First-principles data

OH-covered SiO2 (101) surface (α-cristobalite model) with 4.9 (Si-O)3Si-OH groups per nm², etch step (*NH)(*O)2SiF + H2O(g) → (*O)2SiF(OH)···*NH2 (H2O adding across the Si-N back bond; NH in place of one of the site's O neighbours), 1.63 nm² supercell by transition-state theory on ωB97M-V//r²SCAN+rVV10 with a CCSD(T) cluster correction (remark: r2SCAN+rVV10 missed its lab check on barriers) → common logarithm of the reaction frequency per free site in s⁻¹ at 25 °C, gas supplied at 1 Torr -16.3, common logarithm of the reaction frequency per free site in s⁻¹ at 250 °C, gas supplied at 1 Torr -8.6, common logarithm of the reaction frequency per free site in s⁻¹ at 600 °C, gas supplied at 1 Torr -4.4, log10(k/s⁻¹) from the adsorbed state at 25 °C -15.2, log10(k/s⁻¹) from the adsorbed state at 250 °C -3.6, log10(k/s⁻¹) from the adsorbed state at 600 °C 2.5